β-Si3N4(0001) surface terminated with 6.0 OH and 6.0 NH per nm², band of the antisymmetric C-H stretch of CH3 bonded to N (the lower in wavenumber of 2 such; 9 modes per cell) at the reacting site after the step O-H* + Hf(NMe2)4 → O-Hf(NMe2)3* + HNMe2, lateral cell size 1.5 nm²; DFT (PBEsol) (remark: the product may have lower forms); mean length of the stretching bonds 1.111 Å